compound, system, theory, remark, result
gaseous LaCl3(PMe3), -, PBE0-D3(BJ), -, r(La-Cl) between the central atom and the ligand 2.609 angstrom; r(La-P) between the central atom and the ligand 2.980 angstrom; IAO atomic charge at the La center 1.00 e; atoms-in-molecules (AIM) charge of the central La atom 2.03 e
gaseous LaCl, name: lanthanum monochloride, ωB97X-D3(BJ), a ground state's spin is unsure, La–Cl distance 2.531 angstrom